First-principles data

When the gas-phase dissociative ionization e⁻ + IrCp(CO)(py) → IrCp(py) + CO⁺ + 2 e⁻ (py: pyridine) is calculated with ωB97M-V//ωB97X-D3(BJ) (remark: not checked against measurements), the thermochemical threshold energy at 0 K is 15.22 eV.
When the gas-phase dissociative electron attachment e⁻ + AlF3(py) → AlF2(py) + F⁻ (py: pyridine) is calculated with B2GP-PLYP-D3(BJ)//ωB97X-D3(BJ) (remark: not checked against measurements), the thermochemical threshold energy at 0 K is 3.78 eV.